## low-density amorphous InGaZnO4 (5.24 g/cm³), In atom (bonded to 5 O; to 6 O without the defect; 3.94 Å from the defect) at an O vacancy holding one H (charge -1; as H on metal; the missing O was bonded to 1 Ga and 2 Zn; nearest metals Zn at 1.6 Å, Ga at 1.7 Å, Zn at 2.1 Å, Zn at 2.8 Å and Zn at 3.7 Å)
r2SCAN results
remark: not checked against measurements; a learned potential made the glass; it may ionize in a larger cell; metals trap two of the electrons, and in HSE06 such forms are almost never as stable as charge +1; without the cell's charged background, about 0.2 eV higher per unit of positive charge; with the core hole its sign may differ
initial-state ΔBE(In 1s) vs. the In mean in the defect-free film: 0.01 eV
In 1s BE shift (initial state only, same atom, defective minus pristine): -0.10 eV